DFT results

- Mg2 Ru1 Zn6 (No. 12): DFT-r2SCAN shortest Ru–Zn bond length 2.53 Å, shortest Zn–Zn distance 2.54 Å, shortest Mg–Zn bond length 2.90 Å
- C2H9BKN (No. 14): r2SCAN+rVV10 nitrogen 2p occupation number per atom 3.7, centre of gravity of the occupied N 2p states with respect to the top of the valence band -3.69 eV, hydrogen 1s occupation number per atom 0.8, centre of gravity of the occupied H 1s states with respect to the top of the valence band -4.77 eV